We ran r2SCAN meta-GGA on O26 Sr23 (P4mm, No. 99) and found that its enthalpy of formation is -2.77 eV atom⁻¹. We ran r2SCAN+rVV10 on Cd6 Cs2 Te7 (P42nm, No. 102) and found that its enthalpy of formation is -0.64 eV atom⁻¹. When Mg3Ni4O8 (R-3m) is calculated with r2SCAN+U, the enthalpy of formation is -1.90 eV atom⁻¹. When C3 Hf2 Ta1 (I4/mmm, No. 139) is calculated with r2SCAN meta-GGA, the enthalpy of formation is -0.97 eV atom⁻¹. When NiSnO3 (R-3) is calculated with r2SCAN+U+rVV10, the enthalpy of formation is -1.63 eV atom⁻¹. We ran r2SCAN meta-GGA on Al1 In4 N5 (P21, No. 4) and found that its enthalpy of formation is -0.39 eV atom⁻¹. We ran r2SCAN+rVV10 on F4 K2 O3 W1 (Cmc21, No. 36) and found that its enthalpy of formation is -2.54 eV atom⁻¹. When Ge1 O14 Ta2 Zr4 (C2/c, No. 15) is calculated with r2SCAN meta-GGA, the enthalpy of formation is -3.27 eV atom⁻¹. When BaLaPd2B2N2 (P4/nmm) is calculated with r2SCAN meta-GGA, the enthalpy of formation is -0.99 eV atom⁻¹. When Ca1 Li4 O12 W3 (P2/c, No. 13) is calculated with r2SCAN meta-GGA, the enthalpy of formation is -2.53 eV atom⁻¹. When Ag5 Ga6 O12 (I-4, No. 82) is calculated with r2SCAN meta-GGA, the enthalpy of formation is -1.34 eV atom⁻¹. When Al2 Se5 Zn2 (C2, No. 5) is calculated with r2SCAN meta-GGA, the enthalpy of formation is -0.95 eV atom⁻¹. When Sn3O4 (P21/c) is calculated with r2SCAN+rVV10, the enthalpy of formation is -1.65 eV atom⁻¹. When Ba1 La2 O7 Tl2 (P42/mnm, No. 136) is calculated with r2SCAN meta-GGA, the enthalpy of formation is -2.34 eV atom⁻¹. When Ba2 Ga1 S5 Sm1 (Ima2, No. 46) is calculated with r2SCAN meta-GGA, the enthalpy of formation is -2.01 eV atom⁻¹. When Ag7 F32 Mn1 O8 Ti1 V7 (P1, No. 1) is calculated with HSEsol, the enthalpy of formation is -2.45 eV atom⁻¹. We ran r2SCAN meta-GGA on In5 Ir1 Sm3 (P321, No. 150) and found that its enthalpy of formation is -0.64 eV atom⁻¹. When Rh2NbAl (P4/mmm) is calculated with r2SCAN meta-GGA, the enthalpy of formation is -0.84 eV atom⁻¹. When Al1 Ga1 O3 (Pna21, No. 33) is calculated with r2SCAN meta-GGA, the enthalpy of formation is -2.67 eV atom⁻¹. We ran HSE06 hybrid DFT on Ge1 Ni1 O6 Te1 (P312, No. 149) and found that its enthalpy of formation is -1.31 eV atom⁻¹. We ran r2SCAN meta-GGA on Sn1 Ti1 W2 (P4/nmm, No. 129) and found that its enthalpy of formation is -0.01 eV atom⁻¹. We ran r2SCAN meta-GGA on Ir3 Ni1 W4 (Amm2, No. 38) and found that its enthalpy of formation is -0.21 eV atom⁻¹. When Ca1 Li4 Mg2 N6 Si2 (P-1, No. 2) is calculated with r2SCAN meta-GGA, the enthalpy of formation is -1.07 eV atom⁻¹. When Mg2 O12 Te3 Zn1 (P-31m, No. 162) is calculated with r2SCAN meta-GGA, the enthalpy of formation is -1.53 eV atom⁻¹.